r2SCAN+rVV10 gives Bi_4 on clean TaC(100) (unreacted adsorbed state) (remark: this method missed its lab check) an E_upright/heaped − E_flat of 1.00 eV.
r2SCAN+rVV10 predicts that Bi_2 on clean InP(110) (unreacted adsorbed state) (remark: this method missed its lab check) has an E_upright/heaped − E_flat of 0.89 eV.
DFT-PBEsol gives a supported In_5 cluster on Mo(110) with a half-monolayer (2×1) adlayer of O in 3-fold hollows (unreacted adsorbed state) (remark: the same calculation in r2SCAN+rVV10 missed its lab check; a larger cell may hold a lower, longer shape) an E_upright/heaped − E_flat of 0.48 eV.
r2SCAN+rVV10 gives Re_4 on clean RuAl(110) (unreacted adsorbed state) (remark: this method missed its lab check; the slab's magnetism may be an artefact) an E_upright/heaped − E_flat of 1.92 eV.
DFT-PBEsol predicts that Sn_5 cluster on uncovered β-Si3N4(0001) (unreacted adsorbed state) (remark: the same calculation in r2SCAN+rVV10 missed its lab check; the surface is metastable, as it has a lower form) has an E_upright/heaped − E_flat of 1.33 eV.
RPBE gives Ni_4 on clean RuO2(110) (unreacted adsorbed state) (remark: the same calculation in r2SCAN+rVV10 missed its lab check; the slab's magnetism may be an artefact) an E_upright/heaped − E_flat of 0.29 eV.
r2SCAN+rVV10 predicts that a 3-atom Al cluster on α-cristobalite SiO2(101) with 2.4 OSiMe3 and 2.4 OH per nm² (unreacted with the surface) (remark: this method missed its lab check; may include a change of the surface itself; an atom lies within the surface; rests on an intact structure that is metastable against reacting with the surface; the flat form isn't level) has an E_upright/heaped − E_flat of -0.36 eV.
r2SCAN+rVV10 gives Zn cluster with 5 atoms on Ta(110) (unreacted adsorbed state) (remark: this method missed its lab check) an E_upright/heaped − E_flat of 0.67 eV.
DFT-PBEsol gives Pd cluster with 4 atoms on Ir(111) (unreacted adsorbed state) (remark: the same calculation in r2SCAN+rVV10 missed its lab check) an E_upright/heaped − E_flat of 1.48 eV.
r2SCAN+rVV10 predicts that a 6-atom Sb cluster on TiN(111), with a full layer of F in the places of the next N (unreacted with the surface) (remark: this method missed its lab check; an idealized termination) has an E_upright/heaped − E_flat of -1.58 eV.
rev-vdW-DF2 predicts that the Pt_6 cluster on a 1T-PtSe2 monolayer (unreacted adsorbed state) (remark: the same calculation in r2SCAN+rVV10 missed its lab check; rests on an intact structure that is metastable against reacting with the surface) has an E_upright/heaped − E_flat of -0.48 eV.
HSE06+D3(BJ)//r2SCAN+rVV10 gives a 6-atom Pd cluster on hydroxylated monoclinic HfO2(-111), with 2.3 terminal OH and 2.3 bridging OH per nm² (unreacted with the surface) (remark: the same calculation in r2SCAN+rVV10 missed its lab check) an E_upright/heaped − E_flat of -1.64 eV.